{"compound": "La2TiBiO6", "space_group": "R3", "method": "HSE06", "calculated occupied-unoccupied gap [eV]": 1.655, "max. atomic spin moment ms [Bohr magnetons]": 0.520}
{"compound": "Bi2Sb4Te9", "space_group": "P-1", "method": "LDA", "calculated occupied-unoccupied gap [eV]": 0.026}
{"compound": "SrCu2O2", "space_group": "I41/amd", "system": "N substituting for O, 12.5% N", "method": "PBEsol0", "calculated occupied-unoccupied gap [eV]": 1.811, "cell spin magnetic moment [Bohr magnetons]": 1, "max. atomic spin moment ms [Bohr magnetons]": 0.397}
{"compound": "rhombohedral InBiC3N6", "space_group": "R3c", "system": "Si on the Bi site (Si_Bi), 1/4 substitution", "method": "HSE03", "calculated occupied-unoccupied gap [eV]": 0.514, "max. atomic spin moment ms [Bohr magnetons]": 0.217}
{"compound": "In3GaAlN5", "space_group": "R3m", "system": "Ge substituting for Ga, 1 in 4", "method": "PBE+D3", "calculated occupied-unoccupied gap [eV]": 0.000}
{"compound": "monoclinic Ge2Si", "space_group": "C2/m", "system": "neutral Ge vacancy defect (v_Ge) (next to 3 Ge and 1 Si), 36-atom supercell under +0.5% (001) biaxial strain ({311} of the parent cubic lattice)", "method": "PBE", "calculated occupied-unoccupied gap [eV]": 0.000}
{"compound": "tsumoite (BiTe)", "system": "Se on the Te site (Se_Te) (site 2 of 3), 16.7% Se-doped", "method": "PBE+D3(BJ)", "calculated occupied-unoccupied gap [eV]": 0.186}
{"compound": "orthorhombic CuInSTe", "space_group": "I212121", "method": "r²SCAN", "calculated occupied-unoccupied gap [eV]": 0.082}
{"compound": "CdZnO2", "space_group": "Cm", "system": "Mn substituting for Zn, under +3% of biaxial strain in the (10-10) plane (on the ordered crystal's own axes), 11.1% Mn", "method": "PBE", "remark": "doubtful: the moment doesn't fit the electron count, so bands are partly filled on this k-mesh", "calculated occupied-unoccupied gap [eV]": 0.000}
{"compound": "trigonal SbTe", "space_group": "P-3m1", "system": "As on the Sb site (As_Sb) (site 1 of 3), 16.7% As-doped", "method": "PBE+D3(BJ)", "calculated occupied-unoccupied gap [eV]": 0.000}
{"compound": "trigonal Mo4S5Se3", "space_group": "P3m1", "system": "Bi on the Se site (Bi_Se) (site 2 of 3), 1/9 substitution", "method": "PBE+D3(BJ)", "calculated occupied-unoccupied gap [eV]": 0.000}
{"compound": "monoclinic In3P2As", "space_group": "Cm", "system": "Ru on the In site (Ru_In) (site 4 of 6), 16.7% Ru-doped", "method": "PBEsol", "calculated occupied-unoccupied gap [eV]": 0.000}
{"compound": "monoclinic Mo4SSeTe6", "space_group": "Pm", "system": "Bi on the Mo site (Bi_Mo) (site 1 of 4), 1/8 substitution", "method": "rev-vdW-DF2", "calculated occupied-unoccupied gap [eV]": 0.000}
{"compound": "ZrSnS4", "space_group": "P3m1", "system": "I substituting for S (site 3 of 8), 1 in 24", "method": "PBE+D3(BJ)", "calculated occupied-unoccupied gap [eV]": 0.000}
{"compound": "gamma-InSe", "space_group": "R3m", "method": "vdW-DF2", "calculated occupied-unoccupied gap [eV]": 0.180}
{"compound": "trigonal Al2BAs3", "space_group": "P3m1", "system": "neutral antisite As on the Al sublattice (As_Al) (site 2 of 2), supercell size: 24 atoms", "method": "PBE", "calculated occupied-unoccupied gap [eV]": 0.000}
{"compound": "trigonal Al4TeSe2S", "space_group": "P3m1", "system": "As on the Se site (As_Se) (site 2 of 2), 1/8 substitution", "method": "PBEsol+D3", "calculated occupied-unoccupied gap [eV]": 0.000}
{"compound": "orthorhombic La2Ti2O7", "space_group": "Cmc21", "system": "vanadium on the Ti site (site 2 of 2), 1/8 substitution", "method": "HSE06", "calculated occupied-unoccupied gap [eV]": 3.163, "cell spin magnetic moment [Bohr magnetons]": 1, "max. atomic spin moment ms [Bohr magnetons]": 0.711}
{"compound": "rhombohedral SiGe7", "space_group": "R3m", "system": "neutral Ge vacancy defect (v_Ge) (site 2 of 3), +1.6% biaxial strain in the (111) plane, 32-atom supercell", "method": "r²SCAN", "calculated occupied-unoccupied gap [eV]": 0.000}
{"compound": "hexagonal WMoS4", "space_group": "P-6m2", "system": "Fe on the Mo site (Fe_Mo), 1/4 substitution", "method": "LDA", "calculated occupied-unoccupied gap [eV]": 0.037}
{"compound": "trigonal In3AlN4", "space_group": "P3m1", "system": "C on the N site (C_N) (site 3 of 4), 25% C-doped", "method": "RPBE+D3", "calculated occupied-unoccupied gap [eV]": 0.000}
{"compound": "orthorhombic CdMgBr2I2", "space_group": "Pmm2", "system": "Te on the Br site (Te_Br) (next to 2 Cd), 25% Te-doped", "method": "PBE0@PBE", "calculated occupied-unoccupied gap [eV]": 1.974, "cell spin magnetic moment [Bohr magnetons]": 1, "max. atomic spin moment ms [Bohr magnetons]": 0.350}
{"compound": "monoclinic Ge3Si5", "space_group": "Pm", "system": "neutral Ge vacancy defect (v_Ge) (site 1 of 3), supercell size: 32 atoms", "method": "PW91", "calculated occupied-unoccupied gap [eV]": 0.000}
{"compound": "orthorhombic Mg2Cd2S3Se", "space_group": "Cmmm", "system": "Sb on the Se site (Sb_Se), 1-in-4 doping, with -1% equibiaxial strain parallel to (010), a {001} plane of the underlying tetragonal lattice", "method": "HSE06", "calculated occupied-unoccupied gap [eV]": 0.000, "cell spin magnetic moment [Bohr magnetons]": 1.006, "max. atomic spin moment ms [Bohr magnetons]": 0.280}
{"compound": "trigonal InGaAl4N6", "space_group": "P3m1", "system": "neutral antisite In on the Al sublattice (In_Al) (site 1 of 4), supercell size: 36 atoms", "method": "HSE06@PBE", "calculated occupied-unoccupied gap [eV]": 2.667}
{"compound": "tetragonal SnGeSi14", "space_group": "P-42m", "system": "Ga on the Si site (Ga_Si) (site 1 of 5), 1/28 substitution", "method": "PBE", "calculated occupied-unoccupied gap [eV]": 0.000}
{"compound": "Hf3Si3N8", "space_group": "R3", "system": "C substituting for N (next to 3 Si), 6.25% C", "method": "HSE06", "calculated occupied-unoccupied gap [eV]": 2.347, "cell spin magnetic moment [Bohr magnetons]": 1, "max. atomic spin moment ms [Bohr magnetons]": 0.394}
{"compound": "orthorhombic In2AlAs2Sb", "space_group": "Imm2", "system": "neutral antisite As on the Sb sublattice (As_Sb), supercell size: 30 atoms", "method": "LDA", "calculated occupied-unoccupied gap [eV]": 0.000}
{"compound": "monoclinic Au2P3", "space_group": "C2/m", "system": "As on the P site (As_P) (3-fold site), 5.56% As-doped", "method": "rSCAN", "calculated occupied-unoccupied gap [eV]": 0.000}
{"compound": "Al6PAs4Sb", "space_group": "P3m1", "system": "S substituting for As (site 3 of 4), 1 in 16", "method": "PW91", "calculated occupied-unoccupied gap [eV]": 0.000}
{"compound": "tetragonal WO3", "space_group": "P4/ncc", "system": "Nb substituting for W, 1 in 8", "method": "PBE0", "calculated occupied-unoccupied gap [eV]": 0.000}
{"compound": "C", "system": "substitutional F dopant (F_C) in a sheet, 1/32 substitution", "method": "HSE06+D3(BJ)", "calculated occupied-unoccupied gap [eV]": 0.000}